First-principles data

Formula & Space group & Theory & Result \\
\hline
In2VO5 & Pna21 & r2SCAN+U & mean Bader basin volume (In) 12.0 Å³; mean Bader basin volume (V) 7.0 Å³; mean Bader basin volume (O) 12.6 Å³ \\
CaMgAgIn & F$\bar{4}$3m & r²SCAN & mean Bader basin volume (Ca) 14.0 Å³; mean Bader basin volume (Mg) 8.2 Å³; mean Bader basin volume (Ag) 31.9 Å³; mean Bader basin volume (In) 38.2 Å³ \\
C$_8$H$_6$O$_4$S$_2$W & P$\bar{1}$ & r2SCAN+rVV10 & mean Bader basin volume (W) 14.3 Å³; mean Bader basin volume (H) 6.4 Å³; mean Bader basin volume (C) 10.3 Å³; mean Bader basin volume (O) 19.7 Å³; mean Bader basin volume (S) 26.3 Å³ \\
BaSr$_4$Co$_2$N$_4$ & P4/ncc & r²SCAN & mean Bader basin volume (Ba) 31.6 Å³; mean Bader basin volume (Sr) 20.4 Å³; mean Bader basin volume (Co) 23.4 Å³; mean Bader basin volume (N) 20.0 Å³ \\
La4RhGe & P21/m & r²SCAN & mean Bader basin volume (La) 28.7 Å³; mean Bader basin volume (Rh) 33.0 Å³; mean Bader basin volume (Ge) 36.5 Å³ \\
Ba$_2$Hg$_3$Sn & Cm & r²SCAN & mean Bader basin volume (Ba) 28.8 Å³; mean Bader basin volume (Hg) 32.7 Å³; mean Bader basin volume (Sn) 35.8 Å³ \\
NaMgFeF$_6$ & P321 & r2SCAN+U & mean Bader basin volume (Na) 8.0 Å³; mean Bader basin volume (Mg) 4.6 Å³; mean Bader basin volume (Fe) 7.2 Å³; mean Bader basin volume (F) 15.0 Å³ \\
Ca$_3$PtGa$_3$Sn$_2$ & P$\bar{6}$2m & r²SCAN & mean Bader basin volume (Ca) 14.0 Å³; mean Bader basin volume (Pt) 28.4 Å³; mean Bader basin volume (Ga) 20.5 Å³; mean Bader basin volume (Sn) 35.3 Å³ \\
Cd$_2$As$_3$I & C2/c & r2SCAN+rVV10 & mean Bader basin volume (Cd) 21.4 Å³; mean Bader basin volume (As) 25.1 Å³; mean Bader basin volume (I) 41.7 Å³ \\
HgB$_4$O$_6$F$_2$ & P$\bar{1}$ & r²SCAN & mean Bader basin volume (Hg) 19.9 Å³; mean Bader basin volume (B) 1.3 Å³; mean Bader basin volume (O) 14.9 Å³; mean Bader basin volume (F) 14.8 Å³ \\
CrSb$_2$F & I4/mmm & r²SCAN & mean Bader basin volume (Cr) 13.3 Å³; mean Bader basin volume (Sb) 23.9 Å³; mean Bader basin volume (F) 11.9 Å³ \\
KLiWBr$_6$ & P$\bar{3}$1c & r2SCAN+U+rVV10 & mean Bader basin volume (K) 21.8 Å³; mean Bader basin volume (Li) 3.8 Å³; mean Bader basin volume (W) 14.4 Å³; mean Bader basin volume (Br) 39.3 Å³ \\
CsPaSe2 & P21/m & r2SCAN+rVV10 & mean Bader basin volume (Cs) 36.0 Å³; mean Bader basin volume (Pa) 23.3 Å³; mean Bader basin volume (Se) 34.6 Å³ \\
C$_8$H$_{16}$N$_4$O$_5$ & P2$_1$ & r2SCAN+rVV10 & mean Bader basin volume (C) 7.8 Å³; mean Bader basin volume (H) 3.8 Å³; mean Bader basin volume (O) 17.3 Å³; mean Bader basin volume (N) 13.8 Å³ \\
PbNiPdO$_4$ & Imma & r2SCAN+U & mean Bader basin volume (Pb) 21.8 Å³; mean Bader basin volume (Ni) 9.9 Å³; mean Bader basin volume (Pd) 11.6 Å³; mean Bader basin volume (O) 11.9 Å³ \\
Y3C2 & R-3c & r²SCAN & mean Bader basin volume (Y) 17.2 Å³; mean Bader basin volume (C) 23.4 Å³ \\